| Compound | Symmetry | Case | Method | Remark | Substitution energy E_sub [eV] |
|---|---|---|---|---|---|
| YB6 | Pm-3m, cubic | Ta on the Y site (Ta_Y), substitution level 1/4 | HSE06 hybrid DFT | doubtful: it includes the strain energy of another functional's geometry | 4.69 |
| CoAl5 | I4/mcm, tetragonal | Cu on the Co site (Cu_Co), substitution level 1/4 | MS1 | doubtful: it includes the strain energy of another functional's geometry | 1.03 |
| NaBGeO4 | I-4, tetragonal | Pb on the Na site (Pb_Na), substitution level 1/8 | OFR2 | doubtful: it includes the strain energy of another functional's geometry | 4.64 |
| Ta3WS7Se | Cm, monoclinic | Cl on the S site (Cl_S) (site 2 of 7), substitution level 1/21 | rVV10 | - | -0.58 |
| LuCuO2 | P63/mmc | Ti substituting for Lu, 1 in 8 | r2SCAN meta-GGA | doubtful: the run may have ended in a false, metastable or unconverged electronic or spin state | 2.46 |
| PbSnSe2 | P2/m, monoclinic | P on the Se site (P_Se) (site 4 of 4), substitution level 1/16 | AM05 | doubtful: it includes the strain energy of another functional's geometry | 1.15 |
| orthorhombic Cu2GeSe3 | - | Cd on the Ge site (Cd_Ge), substitution level 1/5 | DFT (PBEsol) | doubtful: it relaxed to a cell whose proportions differ from the given one's by over 8% | -0.32 |
| Hg2SnSiAs4 | I-4, tetragonal | Tl on the Hg site (Tl_Hg) (site 2 of 2), substitution level 1/8 | DFT (PBEsol) | - | 0.41 |
| EuIrAl4Si2 | P4/mmm, tetragonal | Zr on the Eu site (Zr_Eu), substitution level 1/4 | r2SCAN meta-GGA | - | 1.75 |
| PdSi2P3 | Imm2, orthorhombic | C on the P site (C_P) (next to 2 Pd and 2 Si), substitution level 1/15 | HSE06 hybrid DFT | - | 1.96 |
| La3ZnAlS7 | P63 | Lu substituting for La, 1 in 12 | HSE06 hybrid DFT | doubtful: the cell isn't fully relaxed | 1.01 |
| TeS2 | C2 | Se substituting for S, 1 in 16 | r2SCAN+D3(BJ) | - | 0.06 |
| Sc2MoSi2 | P4/mbm, tetragonal | Ta on the Sc site (Ta_Sc), substitution level 1/12 | SevenNet-0 (machine-learned potential) | - | -0.02 |
| BaSiO3 | P212121 | Cr substituting for Si, 1 in 8 | HSE06 hybrid DFT | - | 3.43 |
| MnRuNiAl | F-43m, cubic | Fe on the Ru site (Fe_Ru), substitution level 1/8 | rMS-RPBEl | doubtful: it includes the strain energy of another functional's geometry | 0.40 |
| TiSnSe4 | P-3m1, trigonal | Sb on the Sn site (Sb_Sn), substitution level 1/6 | HSE06+D3(BJ) | - | 1.11 |